Computed values

## Nb3WS4Se4, sheet
WC results
density of states within about 0.2 eV of the Fermi level: 0.608 states/eV per atom

## ordered Ga0.5Al0.5P in R3m, rhombohedral, under uniaxial strain of -1.5% in the [1-100] direction
DFT (PBE) results
hole mass (harmonic mean over directions): 0.271 m_e
energy relative to the unstrained cell: 1.944 meV/atom
uniaxial stress, positive in tension: -1.938 GPa

## In3Te4 in Fd-3m, cubic
MACE-MPA-0 (machine-learned potential) results
remark: without LO-TO splitting
top optical phonon: 141 cm-1

## CaZn5 in P6/mmm
DFT (PBE) results
density: 5.678 g/cm³
mean distance to the nearest neighbour: 2.708 Å
lattice constant a: 5.426 Å
lattice constant c: 4.209 Å
mean distance from the Zn site to its first shell of neighbours: 2.653 Å
measured: a = 5.42 Å (hP6)